Q: What does LDA give for HfZrTa<sub>2</sub>NbC<sub>5</sub> (space group Imm2, orthorhombic) (-3% (001) biaxial strain)?
A: The density of states N(E) averaged over approximately E<sub>F</sub> ± 0.2 eV is 0.313 states/eV per atom.

Q: What does rMS-RPBEl give for chalcopyrite CdSiAs<sub>2</sub>?
A: The E<sub>form</sub> is -0.12 eV atom⁻¹.
When it is measured, the formation enthalpy is -0.193 eV/atom.